formula  space group  method  result
tetragonal BaBi2Zn  P4/nmm  r2SCAN+rVV10  volume 31.6 Å³/atom
orthorhombic CuO2Pd  Pmna  r2SCAN  hole mass (along c) 1.9 m_e; hole mass (along a) 2.0 m_e; hole mass (along b) 2.4 m_e